DFT results

Within r²SCAN-L, Se substituting for Bi (4-fold site) in IrBi3O7 in Cmcm (1 in 12) (remark: doubtful: it includes the strain energy of another functional's geometry) is found to have a substitution energy of 3.3 eV.
A N_C center (next to 6 Zr) in ZrTaCSn in P-3m1 (on 1 of 8 sublattice sites) was studied in PBEsol, where its substitution energy equals -1.8 eV.
Co2Si3Ge in Pn-3m was studied in r2SCAN, where its density of states within about 0.4 eV of the Fermi level equals 0.317 states/eV per atom and its energy of mixing from CoSi2 and CoGe2 in the Fm-3m structure equals 33.92 meV/atom.
The (100) surface of InAl2NP2 in Imm2 (5.6 Å film) was studied in HSE06, where its calculated smallest direct gap equals 1.798 eV.
Within r2SCAN, a neutral v_Pm center in Pm2O3 in P-3m1 (30 atoms/cell) (remark: 4f levels left out; 4f moments left out) is found to have a net spin moment of the cell of 2.999 μB and a largest spin moment on one atom of 0.588 μB.
Within r²SCAN+rVV10, the (11-20) surface of ZrTiC2 in R-3m (6.4 Å film) (remark: doubtful: it includes the strain energy of another functional's geometry) is found to have a surface energy of 3.5 J/m2.
An Ag_Au center in Ba2Au in P-3m1 (on 1 of 9 sublattice sites) was studied in r2SCAN, where its lattice constant a equals 4.773 Å, its lattice constant c equals 7.711 Å, its mean distance from the doped site to its 6 nearest neighbours equals 3.323 Å and its change in volume per atom equals 0.454 %.
A Mn_Cu center (site 2 of 4) in Cu3In2GaSe6 in C2 (on 1 of 6 sublattice sites) was studied in PBEsol (remark: doubtful: the moment doesn't fit the electron count, so bands are partly filled on this k-mesh), where its net spin moment of the cell equals 4.182 μB and its largest spin moment on one atom equals 3.758 μB.
Within HSE06, the (111) surface of RhPt3 in Pm-3m (9.0 Å film) is found to have a work function of 5.7 eV.
Li2BaMg2Si2(10-10) surface in R-3m (slab thickness = 5.2 Å) was studied in HSE06, where its density of states within about 0.2 eV of the Fermi level equals 0.262 states/eV per atom.
Within PBEsol, PbTe2(0 0 1) surface in Pnnm (slab thickness = 9.5 Å) is found to have an electron affinity of 4.0 eV.
Within HSE06, a neutral v_In center (site 2 of 4) in In4Ga3As2Sb5 in P1 (28 atoms/cell) is found to have a density of states within about 0.4 eV of the Fermi level of 0.380 states/eV per atom.
A neutral H_i center in Cu7BiO12 in Im-3 (40-atom simulation cell, with respect to the elemental phases) was studied in HSE06 (remark: doubtful: it includes the strain energy of another functional's geometry), where its defect formation energy equals -1.1 eV.
Within PBEsol+D3(BJ), a Si_Ge center in Na2BeGeSe4 in I-4 (on 1 of 4 sublattice sites) (remark: doubtful: it includes the strain energy of another functional's geometry) is found to have a substitution energy of -0.6 eV.
Within PBEsol, Ca2AlBiO6(0 1 0) surface in P21/c (slab thickness = 11.1 Å) is found to have a surface energy of 1.3 J/m2.
Within r2SCAN, a neutral Sc vacancy in LaScZn2 in P4/mmm (32-atom cell) is found to have a mean outward shift of the defect site's first shell of neighbours of -0.106 Å and a largest shift of a host atom of 0.154 Å.
A Ga_Zn center in Cu2ZnSnO4 in Pmm2 (on 1 of 4 sublattice sites) was studied in r²SCAN+D3(BJ), where its density of states within about 0.4 eV of the Fermi level equals 0.138 states/eV per atom, its spin polarisation near the Fermi level equals -47.47 %, its net spin moment of the cell equals 3.011 μB and its largest spin moment on one atom equals 0.626 μB.
A neutral Au vacancy (11-fold site) in Au4Ag7 in P-6m2 (33-atom cell) was studied in r²SCAN+SOC, where its density of states within about 0.4 eV of the Fermi level equals 0.254 states/eV per atom.
Within PBEsol+DMFT, Ni5Zn2As(1 0 0) surface in I4/mmm (slab thickness = 3.6 Å) is found to have a largest lasting moment of a d shell in the paramagnet of 0.241 μB, a largest instantaneous moment of a d shell of 1.000 μB and a mass enhancement of the quasiparticles of 1.775.
A neutral Ge_Sn center in Hf2SnGeO8 in Cmm2 (48-atom simulation cell, with respect to the elemental phases) was studied in PET-MAD-S 1.6 (machine-learned potential), where its defect formation energy equals 0.5 eV.
Pt4AgCu5(1 0 1) surface in P4/mmm (slab thickness = 10.8 Å) was studied in HISS (remark: doubtful: it includes the strain energy of another functional's geometry), where its surface energy equals 1.7 J/m2.
RhAu2Zn3 in P4/mmm was studied in HSE06, where its bulk modulus equals 136 GPa.
Within MACE-MPA-0 (machine-learned potential), Cu2HgGeS3Se in Cm is found to have a volume of 21 Å³/atom.
When undoped B (β (rhombohedral), R-3m) is measured, the band gap is 1.6 eV. Within rSCAN, a Fe_B center (6-fold site) in α-B in R-3m (on 1 of 48 sublattice sites) is found to have a calculated widest gap near the Fermi level of 0.375 eV and a calculated gap between filled and empty levels of 0.375 eV.
Within r2SCAN, Ag8Sn3(1 0 0) surface in C2/m (slab thickness = 9.1 Å) is found to have a mean distance to the nearest neighbour of 2.862 Å, a distance between the film's outermost nuclei of 7.794 Å and a shortest distance between two atoms of 2.789 Å.
Ba3GeO in I4/mcm was studied in MACE-MPA-0 (machine-learned potential), where its energy of formation equals -1.3 eV/atom.
Within HSE06, the (110) surface of MgInSnBi in P4mm (9.7 Å film) is found to have a calculated band gap of 0.0 eV.
Within PBEsol, a neutral v_Ba center (12-fold site) in Ba3Ti2S7 in I4/mmm (24 atoms/cell) is found to have a density of states within about 0.4 eV of the Fermi level of 0.412 states/eV per atom.
Within HSE06, an Ir_Pb center in rock-salt PbS (on 1 of 16 sublattice sites) (remark: doubtful) is found to have a net spin moment of the cell of 0.999 μB.
Mg3Y2Sc(1 1 0) surface in P4/mmm (slab thickness = 5.2 Å) was studied in r2SCAN, where its density of states within about 0.2 eV of the Fermi level equals 1.220 states/eV per atom.
Within SevenNet-0 (machine-learned potential), Nb6FeAs2 in P-62m is found to have a shear modulus (Hill average) of 27.52 GPa, a Young's modulus (Hill average) of 78.43 GPa, an elastic constant C11 of 239.3 GPa, an elastic constant C12 of 183.4 GPa, an elastic constant C13 of 140.1 GPa and an elastic constant C33 of 191.9 GPa.
Within HSE06, Ba6CaMg(1 0 0) surface in I4/mmm (slab thickness = 12.7 Å) is found to have a calculated band gap of 0.0 eV.